formula	space group	functional	V_MLIP (MLIP-relaxed geometry, not DFT-relaxed) [Å³ per atom]	energy of formation ΔEf from a machine-learned interatomic potential at the geometry optimized with that potential rather than DFT [eV atom⁻¹]	MLIP energy above competing phases (MLIP-relaxed structure, no DFT relaxation) [meV/atom]
KTi2SbO6	R3, no. 146	a learned potential, on a structure that the potential relaxed and DFT didn't	14.82	-2.634	55